Computed values

crystal & space group & theory & enthalpy of formation [eV per atom] & measured \\
\hline
monoclinic tetraarsenic tetrasulfide (As$_4$S$_4$) & C2/c & r²SCAN+rVV10 & -0.16 & formation enthalpy -31 kJ/mol for AsS (β, 298.15 K) \\
cubic Fe$_9$Te$_8$ & Fm$\bar{3}$m & r²SCAN & -0.02 & - \\
monoclinic NaAlSi$_6$O(CN$_2$)$_4$N$_6$ & P2$_1$ & r²SCAN & -0.91 & - \\
hexagonal SnGeTe$_2$ & P6$_3$mc & r²SCAN & -0.16 & - \\